Calculated properties

Crystal & Space group & System & Method & Remark & Surface formation energy [J m-2] \\
\hline
Ru3Pt2Ni & P3m1 & (11-20) surface, 8.1 Å film & hybrid DFT (HSE06) & doubtful: it includes the strain energy of another functional's geometry & 2.7 \\
rhombohedral CoCu(11-20) surface & R-3m & d$_{slab}$ = 5.0 Å & PET-OMat-S (machine-learned potential) & - & 2.1 \\
trigonal LiCeCu$_{2}$P$_{2}$(11-20) surface & P-3m1 & d$_{slab}$ = 4.0 Å & DFT (r2SCAN) & doubtful: it includes the strain energy of another functional's geometry & 1.0 \\
tetragonal HfZrAg(110) surface & P4/mmm & d$_{slab}$ = 4.5 Å & DFT (LDA) & doubtful: it includes the strain energy of another functional's geometry & 2.1 \\
tetragonal MgZrN$_{2}$(101) surface & I4$_{1}$/amd & d$_{slab}$ = 16.0 Å & DFT (LDA) & - & 1.8 \\
trigonal NaNiO$_{6}$I(11-20) surface & P312 & d$_{slab}$ = 7.4 Å & SevenNet-l3i5 (machine-learned potential) & - & 0.8 \\
monoclinic InGeTe$_{3}$(010) surface & P2$_{1}$/m & d$_{slab}$ = 8.5 Å & DFT (r2SCAN) & - & 0.2 \\
trigonal Co$_{2}$Ag(10-11) surface & P-3m1 & d$_{slab}$ = 4.5 Å & DFT-PBEsol & - & 1.7 \\
tetragonal Y$_{3}$PSb$_{2}$(100) surface & I4/mmm & d$_{slab}$ = 10.5 Å & WC & doubtful: it includes the strain energy of another functional's geometry & 1.2 \\
cubic Ni$_{6}$BSn$_{2}$(111) surface & Fm-3m & d$_{slab}$ = 17.4 Å & hybrid DFT (HSE06) & doubtful: it includes the strain energy of another functional's geometry & 1.4 \\
cubic HfFePtAl(110) surface & F-43m & d$_{slab}$ = 6.6 Å & mBEEF & doubtful: it includes the strain energy of another functional's geometry & 1.9 \\
trigonal Cd$_{6}$SSe$_{5}$(10-10) surface & P31m & d$_{slab}$ = 6.4 Å & SevenNet-0+D3(BJ) (machine-learned potential) & - & 0.4 \\
rhombohedral RuNi$_{2}$Cu$_{2}$(10-11) surface & R-3m & d$_{slab}$ = 8.8 Å & DFT (r2SCAN) & - & 2.4 \\
tetragonal CaY$_{2}$Cu(110) surface & P4/mmm & d$_{slab}$ = 9.9 Å & DFT-PBEsol & - & 0.8 \\
tetragonal TiCuSb(001) surface & I4/mmm & d$_{slab}$ = 13.4 Å & DFT (r2SCAN) & - & 0.8 \\
hexagonal CsNiI$_{3}$(10-10) surface & P6$_{3}$/mmc & d$_{slab}$ = 20.5 Å & PET-OMat-S+D3(BJ) (machine-learned potential) & not the ground state & 0.2 \\
orthorhombic CdHg$_{2}$SeTe$_{2}$(010) surface & Cmc2$_{1}$ & d$_{slab}$ = 11.7 Å & PET-MAD-S 1.6 (machine-learned potential) & - & 0.2 \\
C14 Be$_{2}$Re(10-10) surface & - & d$_{slab}$ = 11.3 Å & HISS & doubtful: it includes the strain energy of another functional's geometry & 4.2 \\
monoclinic Nb$_{8}$V$_{2}$Mo(100) surface & C2/m & d$_{slab}$ = 7.5 Å & DFT-PBEsol & - & 2.8 \\
tetragonal TiTaSi(100) surface & P4/nmm & d$_{slab}$ = 10.7 Å & DFT-PBEsol & - & 2.6 \\
Ta2AgAl3 & P63/mmc & (10-10) surface, 13.4 Å film & r2SCAN+SOC & doubtful: it includes the strain energy of another functional's geometry & 2.2 \\
ZnInF6 & R-3 & (11-20) surface, 10.5 Å film & DFT (r2SCAN) & - & 0.6 \\
orthorhombic gersdorffite (NiAsS) & - & (010) face, d$_{slab}$ = 11.2 Å & DFT (r2SCAN) & - & 0.7 \\
tetragonal BaAgSn(100) surface & P4/nmm & d$_{slab}$ = 4.9 Å & r2SCAN+SOC & - & 0.6 \\
trigonal Pt$_{2}$Al$_{3}$(11-20) surface & P-3m1 & d$_{slab}$ = 8.4 Å & MEAM (force field) & - & 1.1 \\
monoclinic Co$_{3}$PtNi$_{2}$(110) surface & C2/m & d$_{slab}$ = 9.7 Å & DFT-PBEsol & - & 2.7 \\
hexagonal ScAg$_{3}$Zn$_{2}$(10-10) surface & P6$_{3}$/mmc & d$_{slab}$ = 7.7 Å & SevenNet-0 (machine-learned potential) & - & 1.0 \\
tetragonal Pb$_{4}$CdS$_{3}$Se$_{2}$(100) surface & I4mm & d$_{slab}$ = 6.3 Å & WC & doubtful: it includes the strain energy of another functional's geometry & 0.6 \\
monoclinic AgCuAl(010) surface & P2$_{1}$/m & d$_{slab}$ = 11.0 Å & vdW-DF-C09 & - & 1.4 \\
monoclinic Sn$_{5}$S$_{6}$(010) surface & C2/m & d$_{slab}$ = 11.2 Å & MACE-MPA-0 (machine-learned potential) & - & 0.4 \\
rhombohedral SrNiAl$_{2}$(11-20) surface & R-3m & d$_{slab}$ = 12.5 Å & DFT (LDA) & doubtful: it includes the strain energy of another functional's geometry & 1.2 \\
SrScCuSeTe2 & Cmcm & (110) surface, 11.9 Å film & DFT (r2SCAN) & - & 0.5 \\